Task: estimate the B3LYP result for Sn4S6TeSe (space group R3m) (remark: doubtful: it includes the strain energy of another functional's geometry).
Answer: Sn<sub>2</sub>S<sub>3</sub>Se–Sn<sub>2</sub>S<sub>3</sub>Te mixing energy (R-3m endmembers as reference) 4.168 meV per atom

Task: estimate the DFT-PBE result for a thin film exposing the (110) face of CuSn<sub>4</sub> (about 8 Å thick, with Al for the outermost Sn).
Answer: work function φ 4.0 eV